First-principles data

Q: What does LAK on r2SCAN geometries give for an O atom (bonded to 1 In and 2 Ga; 2.30 Å from the defect) at an O vacancy holding two H (charge 0; as two H on metals; the missing O was bonded to 3 In and 1 Ga; nearest metals Ga at 1.7 Å, In at 2.1 Å, In at 2.3 Å, In at 2.6 Å and Zn at 3.4 Å) in amorphous InGaZnO4 (remark: such values missed their lab check; a learned potential made the glass)?
A: The quadrupole coupling C_Q of ¹⁷O is 5.91 MHz.

Task: estimate the r2SCAN molecular dynamics result for one impact of a neutral 25 eV Ar atom on (2×1)-reconstructed silicon (100) surface with one hydrogen atom bonded to each dimer atom (incident along the normal, on a line that passes 1.92 Å from Si 1.2 Å below the top and 0.14 Å from Si 2.5 Å below the top, slab at 0 K, depths below the host's highest atom, negative above it) (remark: one trajectory, not a mean).
Answer: gain in potential energy (at 1.2 fs) -0.01 eV, gain in potential energy (at 7.1 fs) 0.03 eV, gain in potential energy (at 13 fs) 0.20 eV, gain in potential energy (at 19 fs) 0.85 eV, gain in potential energy (at 25.1 fs) 3.06 eV and gain in potential energy (at 31.7 fs) 8.21 eV

Q: What does ωB97X-D3(BJ) give for gaseous ZrHCl⁺ (doublet, cation of: chlorohydridozirconium)?
A: The Hirshfeld charge on the Zr atom is 1.12 e, the Hirshfeld charge on the H atom is -0.11 e, the Hirshfeld charge on the Cl atom is -0.02 e, the Hirshfeld spin population on the Zr atom is 0.99, the Hirshfeld spin population on the H atom is 0.00 and the Hirshfeld spin population on the Cl atom is 0.01.

Task: estimate the r2SCAN+rVV10 result for the reaction N-AlMe(OiPr)* + NH3 → N-Al(NH2)(OiPr)* + CH4 (co-reactant's ligand exchange; following N-H* + AlMe2(OiPr) → N-AlMe(OiPr)* + CH4; the grafted Al is bonded to one N and one NH2 of the surface) on AlN(10-10), outermost Al atoms each bonded to one NH2, outermost N atoms each bonded to one H (0.93 nm² simulation cell) (remark: not checked against measurements).
Answer: adsorption energy before reaction (negative if bound) -0.42 eV, reaction energy (from the separated reactants to the separated products) -0.34 eV, reaction energy (from the separated reactants to the separated products, at the best site found) -1.11 eV, reaction energy (from the separated reactants to the adsorbed products, before desorption) -0.58 eV and desorption energy of the gaseous product 0.24 eV

Task: estimate the B3LYP-D4/C-PCM result for the second intermediate in the H3PO4-assisted hydrolysis of the Si–N bond of Si(OH)3-N(SiH3)2 (silicon nitride cluster model) in aqueous solution (3 further explicit waters, etchant at 1 mol/L, associative path; at this point: adduct).
Answer: Si-N distance (bond to the leaving group) 2.093 Å

Q: What does r2SCAN+rVV10 give for one Au atom on free-standing pristine graphene, at 4% biaxial tension (at the saddle point for penetration through the sheet)?
A: The distance from the sheet's mid-plane is 0.61 Å, the Bader charge of Au is 0.46 e, the Hirshfeld moment of Au is 0.10 μB, the net spin moment is 1 μB, the shortest Au-C distance is 2.01 Å and the deformation energy of the sheet is 12.74 eV.

Q: What does detailed balance with unit sticking on optB88-vdW//rev-vdW-DF2 give for Al(CH3CH(CH2)CH3)2Cl on Al/Co-terminated CoAl(110) (remark: the same calculation in rev-vdW-DF2 missed its lab check on binding energies; some starts fell apart, so it may be short-lived)?
A: The log10 of the desorption rate constant in s⁻¹ (200 °C) is -3.8, the log10 of the desorption rate constant in s⁻¹ (300 °C) is 0.1 and the log10 of the desorption rate constant in s⁻¹ (400 °C) is 2.9.

Q: What does LAK on r2SCAN geometries give for interstitial H (charge 0; as H on metal; nearest metals In at 2.1 Å, Ga at 2.7 Å, In at 2.8 Å, In at 3.2 Å and Ga at 3.2 Å) in amorphous In-Ga oxide (In:Ga = 2:1) (remark: not checked against measurements; a learned potential made the glass; the structure isn't a minimum in HSE06; this form is never the stable one in HSE06)?
A: The standard deviation of the whole ESR pattern from In, Ga and H hyperfine splittings is 26.6 mT, the standard deviation of the whole ESR pattern from In, Ga and H hyperfine splittings (without the nucleus that adds most) is 19.5 mT and the participation ratio of the spin (as a share of a cell of about 180 atoms) is 0.019.

Q: What does r2SCAN+rVV10//rev-vdW-DF2 give for NiP (Pbca) (remark: not checked against measurements)?
A: The energy of formation (from solid Ni and black phosphorus) is -0.48 eV per atom.

Task: estimate the HSE06-D3(BJ)//r2SCAN+rVV10 result for the reaction Zn(NMe3)* + NMe3(g) → Zn(NMe3)2* at a top Zn atom (originally bonded to 4 Cl) on (100) surface of δ-ZnCl2 (in-plane supercell area: 1.82 nm2) (remark: not checked against measurements; a state may be metastable; includes a rearrangement of the surface).
Answer: reaction energy of the ligand's uptake -0.22 eV

Q: What does ωB97M-V//ωB97X-D3(BJ) give for gas-phase cleavage of the parent ion RuHF2⁺ into the fragment ion RuHF⁺ and atomic F (remark: not checked against measurements)?
A: The dissociation energy at 0 K is 3.12 eV.

Q: What does RPA@r2SCAN on r2SCAN+rVV10 geometries give for the polar o-phase of HfO2 (Pca2₁) ((001)-oriented film under +3% epitaxial (biaxial) strain, coherent switching in which polar and spacer layers interchange) (remark: not checked against measurements)?
A: The switching barrier is 54.5 meV per formula unit.

Q: What does PBE0-D3(BJ) on r2SCAN+rVV10 geometries give for one Xe atom in densified amorphous SiO2 network (remark: not checked against measurements; the glass is a bond-switching model)?
A: The barrier to permeation (highest point of the easiest path through the glass, relative to the free gas, median over 5 cells) is 4.43 eV and the barrier to diffusion (highest point of the easiest path through the glass, relative to the lowest site, median over 5 cells) is 3.84 eV.

Task: estimate the DFT (r2SCAN) result for an extra Ni atom in amorphous SiO2 (charge 0, mean over cells' lowest sites) (remark: a learned potential made the glass).
Answer: Bader charge of Ni 0.31 e and net spin moment 0.5 μB

Q: What does hybrid DFT (HSE06) give for a Pt interstitial (Pt(i)) in beta-Si3N4 (-1 charge state, spin 1/2, near-C3h symmetry) (remark: this charge is never the stable one)?
A: The net spin on all the N atoms is 0.50 electrons, the net spin on all the Pt atoms is 0.37 electrons and the net spin on all the Si atoms is 0.13 electrons.

Q: What does DFT (r2SCAN) give for oxygen vacancy with 2 incorporated hydrogen atoms near the interface of amorphous SiO2 on amorphous InGaZnO4 (distance from interface 1 into the amorphous InGaZnO4: 2.2 Å) (remark: one site in one model; the passivant doesn't stay bonded at the defect; this method missed its lab check)?
A: The O-H bond length (charge state +4) is 0.982 Å, the harmonic O-H stretch wavenumber (charge state +4) is 3438 cm-1, the anharmonic O-H stretch wavenumber (charge state +4) is 3187 cm-1, the harmonic O-D stretch wavenumber (charge state +4) is 2503 cm-1 and the anharmonic O-D stretch wavenumber (charge state +4) is 2371 cm-1.

Q: What does HSE06 on r2SCAN+rVV10 geometries give for indium-doped HfO2, monoclinic P21/c polymorph, 18.8% cation-site substitution, 4.69% of O sites vacant as compensation (0 GPa, Hf26In6O61 quasirandom supercell, single configuration) (remark: not checked against measurements)?
A: The calculated band gap (counting any defect levels) is 5.04 eV.

Task: estimate the HSE06 on r2SCAN+rVV10 geometries result for polar orthorhombic (Pca21) HfO2 with Ca on 3.12% of the cation sites and compensating vacancies on 1.56% of the O sites ((111) film at -2% biaxial strain, one quasi-random Hf31CaO63 cell) (remark: not checked against measurements).
Answer: calculated band gap (counting any defect levels) 5.27 eV

Q: What does RPBE//rev-vdW-DF2 give for the reaction O2* → 2 O* on Ni/Si-terminated NiSi(010) (axes b < a < c) (remark: not checked against measurements)?
A: The reaction energy (each species adsorbed separately) is -3.93 eV.

Task: estimate the rev-vdW-DF2 result for the reaction RhCl(CO)2* + Si* → Rh(CO)2* + SiCl* on Rh(111) precovered with 9.9 Si per nm² (1.01 nm² cell) (remark: this method missed its lab check on clean surfaces' barriers; a pose with a barely broken bond is lower; an adsorbed state may be short-lived; it may split as it lands; the surface itself rearranges; the path may rise further; only an estimate, as no saddle converged).
Answer: activation barrier from the separately adsorbed reactants 0.01 eV

Q: What does ωB97M-V//ωB97X-D3(BJ) give for an intermediate of the gas-phase protolysis Mo(CH2CHCH2)Cp(CO)2 + HCl → MoCpCl(CO)2 + CH3CHCH2 (total spin 0, its only reacting bonds being the reactant-side Mo-C and the product-side H-C) (remark: not checked against measurements)?
A: The enthalpy at 298 K relative to the separated reactants is 81.8 kJ/mol.

Q: What does ωB97M-V/SMD//B3LYP-D4 give for the second intermediate in the aqueous cleavage of the Ge-Si bond of GeH(SiH3)F-SiH3 (a cluster model of SiGe) by F⁻ (3 further explicit waters, etchant at 1 mol/L, associative path; at this point: with the bond broken and a new group on the center)?
A: The intrinsic atomic orbital charge on the central Ge is 1.08 e, the intrinsic atomic orbital charge on the leaving Si is -0.26 e and the Ge-O Wiberg bond order (new bond) is 0.33.

Q: What does ωB97X-D3(BJ) give for gaseous Ge(SiH3)2⁻ (doublet, anion of: bis(silyl)germanium)?
A: The Hirshfeld charge on the Ge atom is -0.38 e, the Hirshfeld charge on each silyl ligand is -0.31 e, the Hirshfeld spin population on the Ge atom is 0.74 and the Hirshfeld spin population on each silyl ligand is 0.13.

Q: What does transition-state theory on r2SCAN+rVV10 give for bis(cyclopentadienyl)cobalt adsorbed on a full inhibitor layer of (dimethylamino)trimethylsilane (bound by SiMe3(NMe2) → SiC5H14N* + ½ H2; 2.0 per nm²), less one molecule per cell, on clean (0001) facet of Co (1.47 nm² periodic slab model) (remark: not checked against measurements; with estimated vibrations)?
A: The Arrhenius activation energy of molecular desorption (250 °C) is 1.03 eV, the log10 of the prefactor of molecular desorption in s⁻¹ (250 °C) is 16.5, the log10 of the rate constant of molecular desorption in s⁻¹ (150 °C) is 4.2, the log10 of the rate constant of molecular desorption in s⁻¹ (250 °C) is 6.6 and the log10 of the rate constant of molecular desorption in s⁻¹ (350 °C) is 8.2.